DFT results

At the LAK level, hafnium palladium silver silicide (HfPdAgSi2) in I-4m2, tetragonal shows a D(E) averaged from about 0.2 eV below to about 0.2 eV above EF of 0.289 states/eV per atom.

According to r²SCAN, CsRbO2Cl in Cm, monoclinic has a D(E) averaged from about 0.2 eV below to about 0.2 eV above EF of 1.836 states/eV per atom.

According to HSE06, Ir2CoCuAl4 intermetallic in C222, orthorhombic has a D(E) averaged from about 0.2 eV below to about 0.2 eV above EF of 0.099 states/eV per atom, a spin polarization near EF of -66.31 % and a largest atomic spin magnetic moment of 1.838 μB.

According to optB88-vdW, SnZrS2Te2 in Cm, monoclinic has a D(E) averaged from about 0.2 eV below to about 0.2 eV above EF of 0.230 states/eV per atom.

According to r²SCAN, MgTaCu2 intermetallic in P4/mmm, tetragonal has a D(E) averaged from about 0.2 eV below to about 0.2 eV above EF of 0.577 states/eV per atom and a Fermi-surface average of vF of 5.897 10⁵ m/s.

According to LDA, NiAl7 in Fm-3m (remark: doubtful: the k-mesh, or the interpolation on it, may be too coarse) has a D(E) averaged from about 0.2 eV below to about 0.2 eV above EF of 0.464 states/eV per atom.

At the vdW-DF-C09 level, Ir3Pt intermetallic in P4/mmm, tetragonal shows a D(E) averaged from about 0.2 eV below to about 0.2 eV above EF of 1.026 states/eV per atom and a Fermi-surface average of vF of 5.032 10⁵ m/s.

At the HSE06 level, CuZn3 in I4/mmm shows a D(E) averaged from about 0.2 eV below to about 0.2 eV above EF of 0.234 states/eV per atom and a Fermi-surface average of vF of 12.01 10⁵ m/s.

At the HSE06 level, NiRhAl2 intermetallic in I-4m2, tetragonal shows a D(E) averaged from about 0.2 eV below to about 0.2 eV above EF of 0.315 states/eV per atom, a Fermi-surface average of vF of 6.779 10⁵ m/s, a c11 of 211.8 GPa, a c12 of 237.1 GPa, a c13 of 119.5 GPa and a c33 of 268.0 GPa.

At the optB88-vdW level, Sn3Ge2C in I-4m2, tetragonal (-1% axial strain in the [001] direction) shows a D(E) averaged from about 0.2 eV below to about 0.2 eV above EF of 0.121 states/eV per atom.

At the HSE06 level, MnP-type NiSi in Pnma shows a D(E) averaged from about 0.2 eV below to about 0.2 eV above EF of 0.181 states/eV per atom.

At the SG4 level, TiPtPd intermetallic in P4/nmm, tetragonal shows a D(E) averaged from about 0.2 eV below to about 0.2 eV above EF of 0.618 states/eV per atom.

According to r²SCAN, MoHf2C3 in P3m1 has a D(E) averaged from about 0.2 eV below to about 0.2 eV above EF of 0.611 states/eV per atom.

According to LDA+U, GdMnCo4 in F-43m (remark: not the ground state) has a D(E) averaged from about 0.2 eV below to about 0.2 eV above EF of 1.464 states/eV per atom, a spin polarization near EF of -28.76 % and a largest atomic spin magnetic moment of 6.868 μB.

According to HSE06, zirconium copper aluminum germanide (Zr3CuAl3Ge2) in P-62m, hexagonal (remark: doubtful: the average over energy may be far from the value at the Fermi level itself, and can even change the other way) has a D(E) averaged from about 0.2 eV below to about 0.2 eV above EF of 0.210 states/eV per atom.

According to LDA (VWN), YRuZnSi2 in I-4m2 has a D(E) averaged from about 0.2 eV below to about 0.2 eV above EF of 0.690 states/eV per atom.

According to PBEsol, magnesium scandium germanide (Mg2ScGe) in P4/mmm, tetragonal has a D(E) averaged from about 0.2 eV below to about 0.2 eV above EF of 0.368 states/eV per atom, a Fermi-surface average of vF of 6.332 10⁵ m/s, a G_VRH of 49.64 GPa, a Young's modulus (Voigt–Reuss–Hill average) of 118.3 GPa, a c11 of 119.8 GPa and a c12 of 54.00 GPa.

According to LAK, titanium tantalum aluminum carbide (TiTaAlC) in P-6m2, hexagonal has a D(E) averaged from about 0.2 eV below to about 0.2 eV above EF of 0.333 states/eV per atom.

At the r²SCAN level, TiPtNiZn intermetallic in I-4m2, tetragonal (-1.5% axial strain in the [100] direction) (remark: doubtful: the average over energy may be far from the value at the Fermi level itself, and can even change the other way) shows a D(E) averaged from about 0.2 eV below to about 0.2 eV above EF of 0.452 states/eV per atom.

According to r²SCAN, BaSr2Cu intermetallic in P4mm, tetragonal has a D(E) averaged from about 0.2 eV below to about 0.2 eV above EF of 0.975 states/eV per atom, a directionally averaged bare plasma frequency of 2.905 eV, a Drude plasma frequency for light polarized in the basal plane of 2.842 eV, a Drude plasma energy ħω_p along the c axis of 3.028 eV, a product of resistivity and electron mean free path, averaged over directions of 22.91 10⁻¹⁶ Ω m² and an ab-plane ρ × λ of 21.67 10⁻¹⁶ Ω m².

According to r²SCAN, Ti3S3Se2Te in R3, rhombohedral (external pressure of 0.5 GPa) has a D(E) averaged from about 0.2 eV below to about 0.2 eV above EF of 0.258 states/eV per atom.

According to HSE06, strontium cadmium indium germanide (SrCdIn2Ge) in I4mm, tetragonal has a D(E) averaged from about 0.2 eV below to about 0.2 eV above EF of 0.229 states/eV per atom.

According to SCAN, Sn5Ge2Si3 in Imm2, orthorhombic (-2.4% (100) biaxial strain) has a D(E) averaged from about 0.2 eV below to about 0.2 eV above EF of 0.105 states/eV per atom.

At the HSE12s level, IrGe2 in Pnnm shows a D(E) averaged from about 0.2 eV below to about 0.2 eV above EF of 0.280 states/eV per atom, a G_VRH of 83.56 GPa, a Young's modulus (Voigt–Reuss–Hill average) of 213.9 GPa, a Poisson's ratio (Hill) of 0.280, a longitudinal sound velocity vl (polycrystalline) of 4.967 km/s and a transverse elastic wave velocity in the polycrystal of 2.747 km/s.